Compound  Symmetry  Case  experiment  Method  Remark  Result
rhombohedral YSc₃InN₅  R3m  Si on the N site (site 4 of 5), on 1 of 15 sublattice sites  -  SCAN  doubtful: it includes the strain energy of another functional's geometry  substitution energy 6.6 eV
FeCo2  P-3m1  (0001) surface, 18.5 Å film  -  optB88-vdW  -  work function 5.2 eV
(11-20)-oriented alpha-zirconium surface  -  6.5 Å thick film  Zr (α (hcp), P63/mmc): mean surface energy 1.9 J/m²  r2SCAN meta-GGA  doubtful: it includes the strain energy of another functional's geometry  surface energy 1.8 J/m²
Al2TeSe  R3m  sheet, 2 layers  -  r²SCAN+rVV10  -  electron affinity 3.9 eV